First-principles data

With r2SCAN meta-GGA, we obtain for Li₂Au₂SeS (space group No. 12) ((010) plane strained biaxially by +1%) a strain energy of 0.603 meV/atom and an average in-plane normal stress (+ tensile, − compressive) of 0.336 GPa.
With PET-OMAD-S (machine-learned potential), we obtain for ZrW₂TiC₄ (space group No. 12) ((001) plane strained biaxially by +0.8%) a strain energy of 2.463 meV/atom and an average in-plane normal stress (+ tensile, − compressive) of 4.556 GPa.
Calculations on Sc3InGaN5 (space group Imm2) (-1.5% biaxial strain in the (001) plane) with MACE-MPA-0 (machine-learned potential) yield a strain energy of 6.961 meV/atom and an average in-plane normal stress (+ tensile, − compressive) of -6.654 GPa.
Calculations on Sr2AlNbO6 (space group Fm-3m) (-3% biaxial strain in the (001) plane) with PET-OMat-S (machine-learned potential) yield a strain energy of 23.52 meV/atom and an average in-plane normal stress (+ tensile, − compressive) of -10.84 GPa.
With EAM (force field), we obtain for TaWCo6 (space group Pmm2) (+2% biaxial strain in the (001) plane, other dimensions held) a strain energy of 14.31 meV/atom and an average in-plane normal stress (+ tensile, − compressive) of 8.885 GPa.
Calculations on Nb₇Sn (space group No. 139) (+2.4% biaxial strain in (110), no Poisson relaxation) with GFN1-xTB (tight binding) yield a strain energy of 14.43 meV/atom and an average in-plane normal stress (+ tensile, − compressive) of 4.615 GPa.
Calculations on BaGe₃O₄ (space group No. 190) ((101̄0) plane strained biaxially by +2.4%) with PET-OMat-S (machine-learned potential) yield a strain energy of 5.467 meV/atom and an average in-plane normal stress (+ tensile, − compressive) of 1.914 GPa.
With PET-OMat-S (machine-learned potential), we obtain for L12 NbRu₃ (space group No. 221) (-2.4% [110] uniaxial strain) a strain energy of 9.067 meV/atom and a uniaxial stress σ (positive in tension) of -8.427 GPa.
With HSE06 hybrid DFT, we obtain for TaAs (space group No. 109) (strained +3.6% in shear between [110] and [001]) a strain energy of 6.050 meV/atom and a shearing stress (τ) of 3.380 GPa.
With Vashishta (force field), we obtain for SiO2 (space group P6222) (+1.2% uniaxial strain along [0001]) a strain energy of 0.368 meV/atom and a uniaxial stress σ (positive in tension) of 0.702 GPa.
With DFT (PBEsol), we obtain for scrutinyite (PbO₂) (-1.6% [100] uniaxial strain) a strain energy of 0.868 meV/atom and a uniaxial stress σ (positive in tension) of -1.231 GPa.
With SevenNet-l3i5 (machine-learned potential), we obtain for PtPdGeSi (space group No. 6) (-1% [001] uniaxial strain) a strain energy of 0.332 meV/atom and a uniaxial stress σ (positive in tension) of -0.668 GPa.
With MACE-MPA-0 (machine-learned potential), we obtain for Y4PtAl3 (space group Pmm2) (-1.5% biaxial strain in the (010) plane) a strain energy of 2.779 meV/atom and an average in-plane normal stress (+ tensile, − compressive) of -1.271 GPa.
With r2SCAN meta-GGA, we obtain for rhombohedral Bi (space group No. 166) (-1.5% [112̄0] uniaxial strain) a strain energy of 1.154 meV/atom and a uniaxial stress σ (positive in tension) of -0.685 GPa.
Calculations on MgPbSSe (space group No. 160) (+1.2% [0001] uniaxial strain) with PET-OMat-S (machine-learned potential) yield a strain energy of 0.776 meV/atom and a uniaxial stress σ (positive in tension) of 0.892 GPa.
Calculations on Bi₂Sb₄SeTe₈ (space group No. 8) ((001) plane strained biaxially by +3.6%) with rev-vdW-DF2 yield a strain energy of 15.51 meV/atom and an average in-plane normal stress (+ tensile, − compressive) of 2.019 GPa.
With rev-vdW-DF2, we obtain for InGa7Te2Se6 (space group P3m1) (+0.8% biaxial strain in the (0001) plane) a strain energy of 0.860 meV/atom and an average in-plane normal stress (+ tensile, − compressive) of 0.718 GPa.
With PET-OMat-S+D3(BJ) (machine-learned potential), we obtain for Ga₃AlAs₃Sb (space group No. 160) ((0001) plane strained biaxially by +1.2%) a strain energy of 3.012 meV/atom and an average in-plane normal stress (+ tensile, − compressive) of 1.605 GPa.
With DFT-LDA, we obtain for BaSrAgBi (space group F-43m) (+2% biaxial strain in the (111) plane, other dimensions held) a strain energy of 6.359 meV/atom and an average in-plane normal stress (+ tensile, − compressive) of 1.580 GPa.
Calculations on HfZr₂TiO₈ (space group No. 21) (+3% biaxial strain in (010), no Poisson relaxation) with MACE-MPA-0 (machine-learned potential) yield a strain energy of 28.02 meV/atom and an average in-plane normal stress (+ tensile, − compressive) of 10.00 GPa.
Calculations on SnSSe (space group P63mc) (+1% biaxial strain in the (0001) plane) with r2SCAN+D3(BJ) yield a strain energy of 2.130 meV/atom and an average in-plane normal stress (+ tensile, − compressive) of 1.405 GPa.
With CHGNet 0.3.0+D3(BJ) (machine-learned potential), we obtain for Bi₃NbO₇ (space group No. 20) ((010) plane strained biaxially by +2.4%) a strain energy of 7.103 meV/atom and an average in-plane normal stress (+ tensile, − compressive) of 3.202 GPa.
With r2SCAN meta-GGA, we obtain for Y₂Si₂O₇ (space group No. 11) (+1% biaxial strain in (010), no Poisson relaxation) a strain energy of 1.620 meV/atom and an average in-plane normal stress (+ tensile, − compressive) of 2.437 GPa.
With MEAM (force field), we obtain for Fe₃Ni₅ (space group No. 166) ((0001) plane strained biaxially by +1.6%) a strain energy of 6.041 meV/atom and an average in-plane normal stress (+ tensile, − compressive) of 5.115 GPa.
Calculations on SrTiO₃ (space group No. 87) ((001) plane strained biaxially by +1%) with PET-OMAD-S (machine-learned potential) yield a strain energy of 0.579 meV/atom and an average in-plane normal stress (+ tensile, − compressive) of 0.754 GPa.
Calculations on Sc₃RhNi₂Ge₃ (space group No. 38) (strained +6.75% in shear between [001] and [010]) with PET-OMAD-S (machine-learned potential) yield a strain energy of 15.85 meV/atom and a shearing stress (τ) of 4.815 GPa.
With r2SCAN meta-GGA, we obtain for γ-TaNO ((100) plane strained biaxially by +1.6%) a strain energy of 7.680 meV/atom and an average in-plane normal stress (+ tensile, − compressive) of 5.870 GPa.
With r2SCAN meta-GGA, we obtain for Cd₂AuZn₃ (space group No. 166) ((0001) plane strained biaxially by +1%) (remark: doubtful) a strain energy of 1.083 meV/atom.
With MACE-MPA-0 (machine-learned potential), we obtain for SmYCo (space group No. 71) ((100) plane strained biaxially by -0.5%) a strain energy of 0.283 meV/atom and an average in-plane normal stress (+ tensile, − compressive) of -0.369 GPa.
With DFT (PBEsol), we obtain for ordered Sn₀.₅Ge₀.₅ (space group No. 38) (-1.5% axial strain along [100] at fixed cross-section) (remark: doubtful) a strain energy of 2.517 meV/atom.
Calculations on Li₂CN₂ (space group No. 139) ((001) plane strained biaxially by -1%) with PET-OMat-S (machine-learned potential) yield a strain energy of 0.496 meV/atom and an average in-plane normal stress (+ tensile, − compressive) of -0.660 GPa.
With r2SCAN meta-GGA, we obtain for CsCuBr₃ (space group No. 139) (+1.6% [001] uniaxial strain) a strain energy of 0.527 meV/atom and a uniaxial stress σ (positive in tension) of 0.372 GPa.